Calculated properties

HfZr2 (P6/mmm), (10-10) surface, 8.6 Å film; LDA (VWN) (remark: doubtful: it includes the strain energy of another functional's geometry); specific surface energy: 2.24 J m-2
dicopper tin trisulfide (Cmc2<sub>1</sub>, No. 36), (100) slab, 11.4-Å-thick slab; MS1 (remark: doubtful: it includes the strain energy of another functional's geometry); specific surface energy: 0.17 J m-2
Rh2ZnGe (Fm-3m), (110) surface, 10.6 Å film; HSE12s (remark: doubtful: it includes the strain energy of another functional's geometry); specific surface energy: 1.28 J m-2
HfCuSiAs (P4/nmm), (100) surface, 5.4 Å film; rMS-RPBEl (remark: doubtful: it includes the strain energy of another functional's geometry); specific surface energy: 1.77 J m-2
Hf<sub>5</sub>In<sub>3</sub> (P4/mmm, No. 123), (110) slab, 8.7-Å-thick slab; hybrid DFT (HSE06) (remark: doubtful: it includes the strain energy of another functional's geometry); specific surface energy: 1.69 J m-2
Ti<sub>4</sub>TaAl<sub>5</sub> (P4/mmm, No. 123), (110) slab, 4.0-Å-thick slab; DFT-PBEsol; specific surface energy: 1.92 J m-2
Rb<sub>2</sub>LiRhBr<sub>6</sub> (P-3m1, No. 164), (10-10) slab, 6.3-Å-thick slab; DFT-PBEsol; specific surface energy: 0.10 J m-2
lanthanum orthovanadate (I4<sub>1</sub>/a, No. 88), (001) slab, 5.9-Å-thick slab; hybrid DFT (HSE06); specific surface energy: 0.58 J m-2